| Compound | Space group | Theory | Mean imaginary part of the interband dielectric function from 800 to 2500 nm |
|---|---|---|---|
| Pt₉ScSb₂ | P4/mmm, tetragonal | r2SCAN | 26 |